According to r2SCAN on r2SCAN+rVV10 geometries, a surface Ru atom (bonded to 9 Ru, and to N of the adsorbate; 1.2 Å below the adsorbate-free surface's top heavy atom) beside intact adsorbed tBuNH2 on (0001) face of ruthenium with 25% of its hcp hollows filled by oxygen in a 2×2 superstructure (adsorbate coverage of 0.99 per nm²) has a Bader charge of Ru (ground state) of 0.13 e and a Bader charge of Ru (with the core hole, counting its charge) of -0.16 e.
According to r2SCAN, a Ga atom (bonded to 5 O; 3.50 Å from the defect) at interstitial H (charge +1; as a hydroxyl; nearest metals In at 2.5 Å, In at 2.6 Å, In at 2.7 Å, In at 2.9 Å and In at 3.1 Å) in amorphous InGaZnO_x (In/Ga/Zn molar ratio 10/1/1) (remark: such values missed their lab check; a learned potential made the glass; includes a lasting rearrangement of the glass) has a quadrupole coupling C_Q of ⁷¹Ga of 7.2 MHz and a field-gradient asymmetry η of 0.07.